Simulation summary

| Formula | Symmetry | Theory | Formation energy per atom [eV atom⁻¹] |
|---|---|---|---|
| Na₂CsP | #59 | r2SCAN | -0.4 |